HSE06 predicts that tetragonal PdRbCsH4 (space group No. 119) has a conduction-band effective mass of 0.70 m_0.
PBEsol predicts that a monoclinic Hg2Rb4O(010) slab (space group No. 12) (8.5 Å film) (remark: doubtful: the cells may differ in a second way, such as a distortion that only some of them made, so their differences needn't come from the stated change) has an E_vac − E_VBM of 1.90 eV.
PET-OMat-S (machine-learned potential) gives orthorhombic Co3Fe2Mn6Ge (space group No. 38) a VRH shear modulus G of 73.57 GPa, a Hill-averaged Young's modulus of 184.0 GPa, a highest phonon frequency at q = 0 for the cell used in the calculation of 299.9 cm⁻¹, a formation energy referenced to the Cmmm phases of Mn6Co5Ge and Mn6Fe5Ge of 13.21 meV per atom, a Voigt-Reuss-Hill Poisson ratio ν_VRH of 0.251 and a polycrystalline P-wave velocity of 5.259 km s⁻¹.
PBEsol predicts that a monoclinic AuInAs2(010) slab (space group No. 12) (7.4 Å film) has a calculated E_g of 0.00 eV.